Computed values

Formula, Case, Theory, Remark, Sn-F separation at the saddle point (bond formed in the reaction) [Å], Minimum possible magnitude of the TS imaginary frequency [cm-1]
Si(100) 2×1 with both atoms of every dimer bearing one F, "etch step F(g) → F (on the site's own Sn), with none of the surface's bonds parted (the first reaction of F• near the Sn-Si back bond of (*Si)2SnF2; once the site has reacted with 1 F2; Sn in place of the reacting Si atom), 1.18 nm² slab cell", r2SCAN+rVV10, its electronic state is in doubt; the etchant has already bound at the start; the saddle may be that of another motion, 2.24, 73